DFT results

According to r2SCAN, the (113) surface of Nb6RuZn (space group P4/mmm) has a surface energy of 2.3 J/m2. At the r2SCAN+U level, Li3NiMn3O8 (space group P-1) (remark: the magnetic order is undecided) shows a largest atomic moment of 3.35 μB, a magnetisation of 0.66 T and a lead of parallel spins over the best other order of -15 meV per magnetic atom.